Q: What does r2SCAN+rVV10 give for ZnGa2SiS6 [Pnc2]?
A: The calculated Eg is 2.45 eV.

Q: What does r²SCAN give for BaCaBe4P4 [Cmmm]?
A: The calculated Eg is 0.87 eV.

Task: estimate the HSE result for LiSiBO4 [I-4].
Answer: calculated Eg 8.59 eV

Q: What does r2SCAN+rVV10 give for AuGeP [Cc]?
A: The calculated Eg is 0.61 eV.

Task: estimate the r²SCAN result for WCoB [Pnma].
Answer: calculated Eg 0.00 eV

Q: What does HSE give for MgMnTe2 [P3m1]?
A: The calculated Eg is 2.52 eV.

Q: What does r2SCAN+rVV10 give for Sc2SnSe5 [P2/c]?
A: The calculated Eg is 0.69 eV.

Q: What does GGA-PBEsol give for Co3SiC [Cmcm]?
A: The calculated Eg is 0.00 eV.

Q: What does r²SCAN give for Ba5P2F4 [P3m1]?
A: The calculated Eg is 1.27 eV.

Q: What does r²SCAN give for NaZn2Po2 [C2/m] (no spin)?
A: The calculated Eg is 0.64 eV.

Q: What does r²SCAN give for SrSc2TiS6 [C2/m]?
A: The calculated Eg is 1.16 eV.

Task: estimate the r2SCANh result for Li3Tc4ON7 [P63mc].
Answer: calculated Eg 0.53 eV